formula, space group, method, result
KLaSiS₄, P2₁, HSE, calculated minimum direct band gap 3.70 eV; bandgap calculated with spin–orbit coupling (SOC) 3.62 eV
Na₂LaIrO₆, P2₁/c, HSE, calculated minimum direct band gap 1.19 eV
Ba2AlH7, C2/c, HSE, calculated minimum direct band gap 4.17 eV; bandgap calculated with spin–orbit coupling (SOC) 4.00 eV
C9H10O4, P1, HSE, calculated minimum direct band gap 4.40 eV; bandgap calculated with spin–orbit coupling (SOC) 4.02 eV
Ca₃Co₂Si₄O₁₄, Cm, HSE, calculated minimum direct band gap 3.38 eV
KOsBr₆, R-3m, r²SCAN+rVV10, calculated minimum direct band gap 0.72 eV; bandgap calculated with spin–orbit coupling (SOC) 0.56 eV
La₂Se₂S, Cmc2₁, HSE, calculated minimum direct band gap 1.82 eV; bandgap calculated with spin–orbit coupling (SOC) 1.52 eV
Li₃Y₂TiS₆, C2/m, HSE, calculated minimum direct band gap 1.98 eV